First-principles data

- P substituting for Al at the coincidence interface of RuAl(110) with O-terminated α-quartz SiO2(0001), substituting for Al 0.6 Å from the interface plane, one solute atom per 1.26 nm², matched at 10:6 surface cells, rotated by 0°, SiO2 strained by 1.1% and -1%: r²SCAN (remark: not checked against measurements; an idealized interface, with no sites tried inside the SiO2; the partner has distorted; may not be fully relaxed; the host has moments that may be an artifact; the interface was relaxed in a higher electronic state) segregation energy relative to a substitutional site in bulk RuAl (negative = favorable segregation) -0.06 eV
- P substituting for Ru at the coincidence interface of RuAl(110) with N-terminated TiN(111), substituting on the most open Ru site, one solute atom per 1.64 nm², matched at 13:21 surface cells, rotated by 11.3°, TiN strained by 1.7% and -1.2%: r²SCAN (remark: not checked against measurements; an idealized interface, with no sites tried inside the TiN) segregation energy relative to a substitutional site in bulk RuAl (negative = favorable segregation) -0.11 eV
- Mn incorporated on an interfacial Al lattice site in a commensurate RuAl(110)/Ti(0001) heterostructure, most open Al lattice site, one substitutional solute per 1.26 nm² of interface, 10:18 surface-cell coincidence, 5.3° rotation between lattices, Ti strain -2.2% / -4.2%: r²SCAN (remark: not checked against measurements; an idealized interface, with no sites tried inside the Ti; a lower structure may exist; a lower, rearranged form isn't counted) segregation energy relative to a substitutional site in bulk RuAl (negative = favorable segregation) 0.16 eV
- Mn in place of Ru at the RuAl(110) / 3C-SiC(111) (Si-terminated) coincidence interface, one impurity atom per 1.64 nm², near-coincidence match of 13:20 surface cells, in-plane rotation 16.1°, misfit accommodated by straining SiC 0.8% and -1.3%: RPBE (remark: not checked against measurements; an idealized interface, with no sites tried inside the SiC) lowest segregation energy, referenced to a substitutional site in bulk RuAl (negative values favour segregation) -0.16 eV
- W_Al substitutional defect at the Σ9 (221)[11̄0] symmetric tilt GB in RuAl (CsCl type), solute on the Al site 2.6 Å away from the interface plane, boundary area of 0.80 nm² per solute atom: r²SCAN (remark: not checked against measurements) segregation energy relative to a substitutional site in bulk RuAl (negative = favorable segregation) 0.40 eV